{"formula": "m-HfO₂", "case": "sulfur-for-oxygen substitution (S_O), on the O site with 3 Hf neighbours at a mean 2.08 Å, net spin 0 μB at charge +8 and 1 μB at charge +7", "xc": "DFT-r2SCAN", "remark": "it has rearranged away from the named sites; the same atoms are lower as another defect; one charge is never the lowest (negative U); an unsure charge correction; such energies were too low in their lab check", "vertical emission energy for recombination of a conduction band electron with the defect in charge state +8 [eV]": 1.48}